{"compound": "4H-SiC", "system": "I_C, polytype 4H, site C_h, q = +3, N_def = 1E20 cm^-3, carrier scattering excluded, direction-averaged", "method": "r2SCAN + T-matrix and Boltzmann transport", "remark": "this method missed its lab check on dopants that give free carriers; the defect's scattering is probably a little low", "lattice thermal conductivity at 200 K [W/(m K)]": 203, "lattice thermal conductivity at 400 K [W/(m K)]": 108, "lattice thermal conductivity at 600 K [W/(m K)]": 78.3}